| formula | system | theory | remark | result |
|---|---|---|---|---|
| fluorinated monoclinic HfO2(-111), with 18.3 F per nm² | surface Hf atom (bonded to 3 O and 4 F, and to F of the adsorbate; 2.2 Å below the adsorbate-free surface's top heavy atom) beside intact adsorbed MoF6, coverage 0.76 per nm² | r2SCAN on r2SCAN+rVV10 geometries | the surface is metastable, as it has a lower form; a bond of the surface opens | ground-state q_Bader(Hf) 2.73 e; Bader charge on Hf in the core-hole state, including the charge of the hole 2.92 e |
| monoclinic HfO2(010) between TiN(001) electrodes with 7.5 more O per nm² | Hf atom (bonded to 6 O at 2.02 to 2.19 Å; 2.0 Å from the defect's centre; 3.4 Å into the monoclinic HfO2(010) from the electrode's outer plane) at an O vacancy (4.1 Å into the monoclinic HfO2(010) from the electrode's outer plane) in a stack | DFT (r2SCAN) | one small model of the interface; includes a wider rearrangement of the stack; atoms move off their sites; the defect has rebonded away from its first site; a lower structure may be missing | q_Bader(Hf) in the ground state 2.68 e; number of screening electrons drawn onto the core-hole atom in states within roughly 1 eV of the Fermi energy 0.26 |
| am-SiO2 with a surface OH concentration of 4.1 per nm² | Hf atom (in C12H28HfO4; bonded to 4 O, and to O of the surface) of reacted Hf(OiPr)4 (split into C9H21HfO3 (on O) and C3H7O (on Si)), coverage = 0.34/nm2 | r2SCAN on r2SCAN+rVV10 geometries | one small patch, and a learned potential made the glass; the surface is metastable, as it has a lower form; other products may be lower | ground-state q_Bader(Hf) 2.60 e; Bader charge on Hf in the core-hole state, including the charge of the hole 2.75 e; core-hole-induced increase in the adsorbate's Bader electron count (overestimates CT) 0.19 |
| excess Hf atom in non-crystalline Si3N4 | charge state +3, ground-state site in each structural model, averaged over models | DFT (r2SCAN) | a learned potential made the glass; the guest binds to a flaw of the glass in some cells; charge or spin leaves the guest in some cells | atoms-in-molecules (AIM) charge on Hf 2.34 e; net magnetic moment (spin) 1 Bohr magnetons |